Computed values

At the DFT-PBEsol level, ZrO2 in P42/nmc (+2% uniaxial strain along [100], other dimensions held) shows a min. optical phonon freq. at Γ (imag. as negative) of 49.68 cm^-1, an average ε∞ of 5.599 and a direction-averaged n(0) of 2.366. When ZrO2 (tetragonal, P42/nmc) is measured, the refractive index is 2.05 (film, visible region, approximate). When unstrained ZrO2 (tetragonal, P42/nmc) is measured, the electronic permittivity is 4.9 (orientation average).
At the MACE-MPA-0 (machine-learned potential) level, tetragonal SnTi2N2O in I4mm shows a min. optical phonon freq. at Γ (imag. as negative) of -40.23 cm^-1.
At the PET-OMat-S (machine-learned potential) level, ZrSiC2 in P3m1 shows a min. optical phonon freq. at Γ (imag. as negative) of 20.66 cm^-1.
At the DFT-PBEsol level, trigonal K2NaCl3 in P-3m1 shows a min. optical phonon freq. at Γ (imag. as negative) of 76.51 cm^-1, an average ε∞ of 2.457, a direction-averaged n(0) of 1.567 and a refractive index difference ne − no of 0.006.
According to DFT-PBE, monoclinic In3Ge2 in C2/m has a min. optical phonon freq. at Γ (imag. as negative) of 28.85 cm^-1.
At the GFN1-xTB (tight binding) level, monoclinic GeSi7 in Pm (uniaxial strain ∥ [001]: +1.2%) shows a min. optical phonon freq. at Γ (imag. as negative) of 74.92 cm^-1.
At the PBE+D3(BJ) level, trigonal Na2CuBr3 in P-3m1 shows a min. optical phonon freq. at Γ (imag. as negative) of 54.14 cm^-1.
According to PET-MAD-S 1.6 (machine-learned potential), gamma-copper(I) bromide (uniaxially strained by +1.6% along [110], zero transverse strain) has a min. optical phonon freq. at Γ (imag. as negative) of 127.8 cm^-1.